DFT results

With r2SCAN+U, we obtain for Sr8Y3Cu8BeNb4O32 (space group P1) a formation energy per atom of -2.59 eV per atom.
With r2SCAN, we obtain for Ba2Ta5O9 (space group P4/mmm) a formation energy per atom of -2.83 eV per atom.
Calculations on RuAs (space group Pnma) with r2SCAN yield a formation energy per atom of -0.31 eV per atom.
Calculations on Na6Sr18FeRu5O36 (space group P-3) with r2SCAN yield a formation energy per atom of -2.44 eV per atom.
Calculations on V4W3Al (space group Pmmm) with r2SCAN yield a formation energy per atom of -0.13 eV per atom.
With r2SCAN, we obtain for Na3PdAs3 (space group C2/m) a formation energy per atom of -0.51 eV per atom.
With r2SCAN, we obtain for IrCu (space group P4/nmm) a formation energy per atom of 0.06 eV per atom.
With r2SCAN+rVV10, we obtain for vacancy-ordered double perovskite Rb2ZrCl6 (space group Fm-3m) a formation energy per atom of -2.35 eV per atom.